* Pu₂BrCl₅ (Pm, #6): r2SCAN+rVV10 total magnetic moment per atom 0.0 Bohr magnetons per atom
* Zn3Mn2Si4O14 (C2/c): r2SCAN+U total magnetic moment per atom 0.3 Bohr magnetons per atom
* Cs₂UBr₆ (Fm3̄m, #225): r2SCAN+U total magnetic moment per atom 0.2 Bohr magnetons per atom
* PuRhHg (Cmcm, #63): r²SCAN total magnetic moment per atom 0.0 Bohr magnetons per atom
* V₄MoIr₅ (P4/mmm, #123): r²SCAN total magnetic moment per atom 0.3 Bohr magnetons per atom
* MoCrAs3 (C2/m): r²SCAN total magnetic moment per atom 0.0 Bohr magnetons per atom
* TiSnSe₂ (P6₃/mmc, #194): r²SCAN total magnetic moment per atom 0.2 Bohr magnetons per atom
* Y6TcO12 (R-3): r²SCAN total magnetic moment per atom 0.1 Bohr magnetons per atom
* RbInPu2Br8 (P2/m): r2SCAN+rVV10 total magnetic moment per atom 0.0 Bohr magnetons per atom
* UOIBr (Pc): r2SCAN+rVV10 total magnetic moment per atom 0.5 Bohr magnetons per atom
* CsCoMnCl₆ (C2, #5): r2SCAN+U+rVV10 total magnetic moment per atom 0.0 Bohr magnetons per atom
* Na₆RuF₁₂ (P1̄, #2): r²SCAN total magnetic moment per atom 0.2 Bohr magnetons per atom
* RbFeRuAs₂ (I4̄m2, #119): r²SCAN total magnetic moment per atom 0.0 Bohr magnetons per atom
* SrCu(OH)4·H2O (P2/c): r²SCAN total magnetic moment per atom 0.0 Bohr magnetons per atom
* RhPt₆Cu (P4/mmm, #123): r²SCAN total magnetic moment per atom 0.3 Bohr magnetons per atom
* Rb₄PaU₃S₁₂ (Im3̄m, #229): r2SCAN+rVV10 total magnetic moment per atom 0.0 Bohr magnetons per atom
* ZrNi₆Ga₆ (Immm, #71): r²SCAN total magnetic moment per atom 0.1 Bohr magnetons per atom
* CsAg₂P₆O₁₈ (C2/m, #12): r²SCAN total magnetic moment per atom 0.0 Bohr magnetons per atom
* VAl₅ (P6₃22, #182): r²SCAN total magnetic moment per atom 0.0 Bohr magnetons per atom
* C₂₄H₃₆CoN₂O₈ (P1, #1): r2SCAN+rVV10 total magnetic moment per atom 0.0 Bohr magnetons per atom
* CoFeS₄ (P2/m, #10): r²SCAN total magnetic moment per atom 0.2 Bohr magnetons per atom
* Sc₄CoRh₂Zn (R3̄m, #166): r²SCAN total magnetic moment per atom 0.0 Bohr magnetons per atom
* K3CeTh2Se6 (C2/m): r2SCAN+rVV10 total magnetic moment per atom 0.0 Bohr magnetons per atom
* PuGeF₇ (P2₁, #4): r2SCAN+U total magnetic moment per atom 0.6 Bohr magnetons per atom